Crystal & Space group & Theory & Magnitude of the Zr quadrupole coupling constant [MHz] & Highest NQR transition frequency for Zr [MHz] & zz component of the Mn electric-field-gradient tensor in its principal axis system [×10²¹ V/m²] & Asymmetry parameter of the electric field gradient at Mn & Magnitude of the Mn quadrupole coupling constant [MHz] & Highest NQR transition frequency for Mn [MHz] \\
\hline
Bi$_2$MnZr$_3$Hf$_3$ & P-62m, No. 189 & DFT-r2SCAN & 13.0 & 3.78 & 2.77 & 0.05 & 22.1 & 6.64 \\